| formula | space group | theory | remark | energy of mixing ΔE_mix (reference states: GdNi4In and GdPd4In, both in space group F-43m) [meV per atom] |
|---|---|---|---|---|
| orthorhombic GdNi2Pd2In | Imm2, no. 44 | DFT-PBEsol | doubtful: the cell and its end members may not have kept one structure | 2.323 |